Crystal; Space group; measured; Functional; Result
tetragonal bismuth magnesium telluride (Bi₂Mg₉Te₆); No. 115; -; r2SCAN+rVV10; E_form -0.81 eV atom⁻¹
rhombohedral iron oxide (Fe₃O₄); No. 166; Fe3O4 (Fd-3m): ordered moment 4 μB (powder, for Fe, 298 K, A (tetrahedral) site, room temperature uncertain), saturation magnetisation 0.609 T (298 K); DFT (r2SCAN); "largest atomic magnetic moment 3.61 μB; μ0M 0.64 T; abs(P(EF)) 100 %; magnetic energy difference ΔE = E_other − EFM (lowest-energy other order) -246.9 meV per magnetic atom"